First-principles data

Task: estimate the PBEsol result for AuPd4NiSn2 [Amm2].
Answer: mean density of states in a window of roughly ±0.2 eV centred on EF 0.449 states/eV per atom

Q: What does r²SCAN+D3(BJ)+SOC give for Nb4W5 [I4/mmm] (+3.6% uniaxial strain along [110])?
A: The mean density of states in a window of roughly ±0.2 eV centred on EF is 0.557 states/eV per atom, the strain-induced change in total energy is 14.04 meV per atom and the uniaxial tensile stress (negative in compression) is 7.973 GPa.

Task: estimate the PBEsol result for V5RhAl2 [P-4m2].
Answer: mean density of states in a window of roughly ±0.2 eV centred on EF 0.787 states/eV per atom

Task: estimate the HSE06 result for Ni3Cu3Ga2 [Pmmm] (-1.5% biaxial strain in the (010) plane).
Answer: mean density of states in a window of roughly ±0.2 eV centred on EF 0.187 states/eV per atom

Q: What does vdW-DF-C09 give for Si5C3 [P-4m2] (at 6 GPa) (remark: doubtful)?
A: The mean density of states in a window of roughly ±0.2 eV centred on EF is 0.240 states/eV per atom.

Task: estimate the r2SCAN result for V5MnFe4 [P4/mmm] (-1.5% biaxial strain in the (001) plane) (remark: doubtful).
Answer: mean density of states in a window of roughly ±0.2 eV centred on EF 0.710 states/eV per atom, electron spin polarization in an energy window around EF 26.89 % and maximum local spin moment 2.400 μB

Q: What does HSE06+D3(BJ) give for NiSe2 [R-3m] (on the lattice of NiS2) (remark: doubtful: it relaxed to a cell whose proportions differ from the given one's by over 8%)?
A: The mean density of states in a window of roughly ±0.2 eV centred on EF is 0.433 states/eV per atom and the Fermi velocity averaged over the Fermi surface is 4.996 10⁵ m/s.

Task: estimate the HSE06 result for CoNiAg6 [Cmmm].
Answer: mean density of states in a window of roughly ±0.2 eV centred on EF 0.257 states/eV per atom and maximum local spin moment 2.338 μB

Task: estimate the WC result for Zr3W [Immm].
Answer: mean density of states in a window of roughly ±0.2 eV centred on EF 1.082 states/eV per atom and Fermi velocity averaged over the Fermi surface 3.653 10⁵ m/s

Q: What does AM05 give for TaNbB3 [Amm2] (+1.5% uniaxial strain along [010])?
A: The mean density of states in a window of roughly ±0.2 eV centred on EF is 0.268 states/eV per atom.

Q: What does PBEsol give for CsCl-type RuAl?
A: The mean density of states in a window of roughly ±0.2 eV centred on EF is 0.774 states/eV per atom and the Fermi velocity averaged over the Fermi surface is 5.688 10⁵ m/s.

Q: What does r2SCAN give for Zr3FeCu [Fmmm]?
A: The mean density of states in a window of roughly ±0.2 eV centred on EF is 0.920 states/eV per atom.

Q: What does BEEF-vdW give for CaScSeS [R3m]?
A: The mean density of states in a window of roughly ±0.2 eV centred on EF is 0.509 states/eV per atom and the Fermi velocity averaged over the Fermi surface is 4.180 10⁵ m/s.

Task: estimate the r2SCAN result for Pd3Au2Ga2 [C2/m].
Answer: mean density of states in a window of roughly ±0.2 eV centred on EF 0.359 states/eV per atom

Task: estimate the PBEsol result for Ca2Fe2Pb2C [C2/m] (-3% biaxial strain in the (001) plane).
Answer: mean density of states in a window of roughly ±0.2 eV centred on EF 0.589 states/eV per atom, strain-induced change in total energy 10.83 meV per atom and average in-plane stress (tensile positive) -2.824 GPa

Q: What does BEEF-vdW give for MnRu5 [Amm2] (on the lattice of MnFe5)?
A: The mean density of states in a window of roughly ±0.2 eV centred on EF is 0.645 states/eV per atom.

Task: estimate the r2SCAN result for Al2B3As3Sb2 [Imm2] (+1% uniaxial strain along [010]).
Answer: mean density of states in a window of roughly ±0.2 eV centred on EF 0.056 states/eV per atom, strain-induced change in total energy 0.965 meV per atom and uniaxial tensile stress (negative in compression) 1.553 GPa

Q: What does rVV10 give for HfWSe4 [P2/m]?
A: The mean density of states in a window of roughly ±0.2 eV centred on EF is 0.560 states/eV per atom.

Q: What does HSE06 give for Ti3Cu2In3 [P-62m] (+0.8% biaxial strain in the (0001) plane)?
A: The mean density of states in a window of roughly ±0.2 eV centred on EF is 0.383 states/eV per atom, the electron spin polarization in an energy window around EF is -77.23 % and the maximum local spin moment is 0.301 μB.

Q: What does PBEsol give for AgCuAu3Sn3 [P3m1]?
A: The mean density of states in a window of roughly ±0.2 eV centred on EF is 0.386 states/eV per atom.

Task: estimate the r2SCAN result for Ir7Sb [Fm-3m] (on the lattice of Pt7Sb).
Answer: mean density of states in a window of roughly ±0.2 eV centred on EF 0.811 states/eV per atom

Q: What does HISS give for Cu6AlSn [P-6m2] (on the lattice of Cu6InSn)?
A: The mean density of states in a window of roughly ±0.2 eV centred on EF is 0.233 states/eV per atom.

Q: What does WC give for Ru9Ni [P-6m2]?
A: The mean density of states in a window of roughly ±0.2 eV centred on EF is 0.917 states/eV per atom.

Task: estimate the SG4 result for Mg2ScAs2 [P-3m1] (-2% biaxial strain in the (10-10) plane).
Answer: mean density of states in a window of roughly ±0.2 eV centred on EF 0.436 states/eV per atom